{"compound": "amorphous Ge39P12Se27S22", "method": "r2SCAN with HSE06's shift", "remark": "a learned potential made the glass", "refractive index at 1550 nm": 3.099}
{"compound": "amorphous 54HfO2–27SiO2–19ZrO2 (mol%)", "method": "r2SCAN+rVV10", "remark": "a learned potential made the glass", "density [g/cc]": 6.593, "Young's modulus E [GPa]": 104, "avg. CN of cations": 5.63, "average bond length [angstrom]": 2.016, "energy of formation ΔEf [eV/atom]": -3.46}
{"compound": "amorphous 79ZrO2–13.3ZnO–2.6Nb2O5–5.1TeO2 (mol%)", "method": "DFT-r2SCAN", "remark": "a learned potential made the glass", "static dielectric constant": 24.9}
{"compound": "amorphous 62Al2O3–38Lu2O3 (mol%)", "method": "r2SCAN+rVV10", "remark": "a learned potential made the glass", "density [g/cc]": 5.781, "Young's modulus E [GPa]": 122, "avg. CN of cations": 5.12, "average bond length [angstrom]": 2.007, "energy of formation ΔEf [eV/atom]": -3.42}
{"compound": "amorphous Si86La14 oxynitride with 81% N", "method": "r2SCAN with HSE06's shift", "remark": "a learned potential made the glass", "refractive index at 633 nm": 2.035}
{"compound": "amorphous 46B2O3–29.2SiO2–24.8MgO (mol%)", "method": "r2SCAN with HSE06's shift", "remark": "a learned potential made the glass", "computed Tauc bandgap Eg [eV]": 7.24, "refractive index at 633 nm": 1.501}
{"compound": "amorphous Si88Sr12 oxynitride with 83% N", "method": "r2SCAN+rVV10", "remark": "a learned potential made the glass", "density [g/cc]": 3.225, "Young's modulus E [GPa]": 187, "avg. CN of cations": 4.39, "average bond length [angstrom]": 1.932, "energy of formation ΔEf [eV/atom]": -1.43}
{"compound": "amorphous 72ZnO–20.4SnO2–7.5Ga2O3 (mol%)", "method": "r2SCAN with HSE06's shift", "remark": "a learned potential made the glass", "refractive index at 633 nm": 2.040}
{"compound": "amorphous 69.8ZnO–26GeO2–4.2Ga2O3 (mol%)", "method": "DFT-r2SCAN", "remark": "a learned potential made the glass", "static dielectric constant": 10.8}
{"compound": "amorphous Ge30Ga9Si7Se54", "method": "r2SCAN+D3", "remark": "a learned potential made the glass", "computed electronic band gap ignoring tail states [eV]": 1.65}
{"compound": "amorphous 68.7SiO2–28.7BaO–2.6Al2O3 (mol%)", "method": "r2SCAN with HSE06's shift", "remark": "a learned potential made the glass", "computed Tauc bandgap Eg [eV]": 6.41, "refractive index at 633 nm": 1.607}
{"compound": "amorphous Zr79Ba21 oxide", "method": "r2SCAN with HSE06's shift", "remark": "a learned potential made the glass", "computed Tauc bandgap Eg [eV]": 5.17, "refractive index at 633 nm": 2.068}